First-principles data

formula, system, theory, result
an isolated pair of neutral In and Bi atoms, lowest electronic state found, scalar-relativistic r2SCAN, energy of the next electron configuration found above the lowest (0.4 Å apart) 0.08 eV; energy of the next electron configuration found above the lowest (0.45 Å apart) 0.09 eV; energy of the next electron configuration found above the lowest (0.5 Å apart) 0.55 eV; energy of the next electron configuration found above the lowest (0.7 Å apart) 0.38 eV; energy of the next electron configuration found above the lowest (0.8 Å apart) 0.30 eV; energy of the next electron configuration found above the lowest (0.9 Å apart) 0.56 eV
free pair of neutral chromium and gold atoms, lowest-energy electronic state found, scalar-relativistic r2SCAN, energy of the next electron configuration found above the lowest (0.3 Å apart) 0.22 eV; energy of the next electron configuration found above the lowest (0.35 Å apart) 0.71 eV; energy of the next electron configuration found above the lowest (0.4 Å apart) 0.36 eV; energy of the next electron configuration found above the lowest (0.45 Å apart) 0.64 eV; energy of the next electron configuration found above the lowest (0.5 Å apart) 0.61 eV; energy of the next electron configuration found above the lowest (0.6 Å apart) 0.36 eV
free pair of neutral manganese and tin atoms, lowest-energy electronic state found, scalar-relativistic r2SCAN, energy of the next electron configuration found above the lowest (1.2 Å apart) 0.01 eV; energy of the next electron configuration found above the lowest (1.3 Å apart) 0.13 eV; energy of the next electron configuration found above the lowest (1.4 Å apart) 0.01 eV; energy of the next electron configuration found above the lowest (1.5 Å apart) 0.14 eV; energy of the next electron configuration found above the lowest (1.6 Å apart) 0.06 eV; energy of the next electron configuration found above the lowest (1.8 Å apart) 0.37 eV
an isolated pair of neutral Se and Nb atoms, lowest electronic state found, scalar-relativistic r2SCAN, energy of the next electron configuration found above the lowest (0.3 Å apart) 0.72 eV; energy of the next electron configuration found above the lowest (0.4 Å apart) 0.72 eV; energy of the next electron configuration found above the lowest (0.45 Å apart) 0.59 eV; energy of the next electron configuration found above the lowest (0.5 Å apart) 0.40 eV; energy of the next electron configuration found above the lowest (1.1 Å apart) 0.62 eV; energy of the next electron configuration found above the lowest (1.2 Å apart) 0.13 eV
an isolated pair of neutral Cd and Hf atoms, lowest electronic state found, scalar-relativistic r2SCAN, energy of the next electron configuration found above the lowest (1 Å apart) 0.63 eV; energy of the next electron configuration found above the lowest (1.1 Å apart) 0.32 eV; energy of the next electron configuration found above the lowest (1.2 Å apart) 0.01 eV; energy of the next electron configuration found above the lowest (1.3 Å apart) 0.29 eV; energy of the next electron configuration found above the lowest (1.4 Å apart) 0.41 eV; energy of the next electron configuration found above the lowest (1.5 Å apart) 0.41 eV
an isolated pair of neutral Mo and Cd atoms, lowest electronic state found, scalar-relativistic r2SCAN, energy of the next electron configuration found above the lowest (1.8 Å apart) 0.01 eV; energy of the next electron configuration found above the lowest (2 Å apart) 0.48 eV; energy of the next electron configuration found above the lowest (2.2 Å apart) 0.88 eV
free pair of neutral helium and iridium atoms, lowest-energy electronic state found, scalar-relativistic r2SCAN, energy of the next electron configuration found above the lowest (1.4 Å apart) 0.95 eV; energy of the next electron configuration found above the lowest (1.5 Å apart) 0.50 eV; energy of the next electron configuration found above the lowest (1.6 Å apart) 0.13 eV; energy of the next electron configuration found above the lowest (1.8 Å apart) 0.10 eV; energy of the next electron configuration found above the lowest (2 Å apart) 0.03 eV; energy of the next electron configuration found above the lowest (2.4 Å apart) 0.02 eV
an isolated pair of neutral Ga and Ta atoms, lowest electronic state found, scalar-relativistic r2SCAN, energy of the next electron configuration found above the lowest (1.8 Å apart) 0.19 eV; energy of the next electron configuration found above the lowest (2 Å apart) 0.04 eV; energy of the next electron configuration found above the lowest (2.2 Å apart) 0.17 eV; energy of the next electron configuration found above the lowest (2.4 Å apart) 0.02 eV